## elementary step Ir(CH₂CHCH₂)₂* + H* → Ir(CH₂CHCH₂)* + CH₃CHCH₂* on Ir(211)
harmonic transition-state theory on r²SCAN+rVV10//rev-vdW-DF2 results
remark: the same calculation in rev-vdW-DF2 missed its lab check on barriers
log10 of the forward rate constant in s⁻¹ (200 °C, per site at unit coverages): 0.1
log10 of the forward rate constant in s⁻¹ (300 °C, per site at unit coverages): 2.4
log10 of the forward rate constant in s⁻¹ (400 °C, per site at unit coverages): 4.0
log10 of the backward rate constant in s⁻¹ (300 °C, per site at unit coverages): 4.6

## reaction Rh(acac)(cod)* → Rh(cod)* + acac* on Rh(211), acac: acetylacetonate, cod: 1,5-cyclooctadiene
harmonic transition-state theory on rev-vdW-DF2 results
remark: this method missed its lab check on barriers; DFT didn't follow the whole path
log10 of the forward rate constant in s⁻¹ (200 °C): 10.3
log10 of the forward rate constant in s⁻¹ (300 °C): 10.8
log10 of the forward rate constant in s⁻¹ (400 °C): 11.2
log10 of the backward rate constant in s⁻¹ (300 °C, per site at unit coverages): -2.6
log10 of the reaction probability per collision from the gas (300 °C): 0.0

## reaction Ru(chd)(CO)3* → Ru(chd)(CO)2* + CO* on Ru(0001) precovered with 1.3 chd per nm², 1.59 nm² cell, chd: 1,3-cyclohexadiene
harmonic transition-state theory on rev-vdW-DF2 results
remark: this method missed its lab check on clean surfaces' barriers; the search may have missed a lower arrangement of the layer; may be too fast, as any rise to the separated fragments isn't counted
log10 of the forward rate constant in s⁻¹ (200 °C): 10.0
log10 of the forward rate constant in s⁻¹ (300 °C): 10.7
log10 of the forward rate constant in s⁻¹ (400 °C): 11.2
log10 of the reaction probability per collision from the gas (300 °C, if the layer doesn't block it): 0.0

## elementary step acac* → CH₃C(O)CC(CH₃)O* + H* on the (110) surface of molybdenum, acac: acetylacetonate
harmonic transition-state theory on rev-vdW-DF2 results
remark: this method missed its lab check on barriers
log10 of the forward rate constant in s⁻¹ (200 °C): 9.3
log10 of the forward rate constant in s⁻¹ (300 °C): 10.0
log10 of the forward rate constant in s⁻¹ (400 °C): 10.5
log10 of the backward rate constant in s⁻¹ (300 °C, per site at unit coverages): 3.8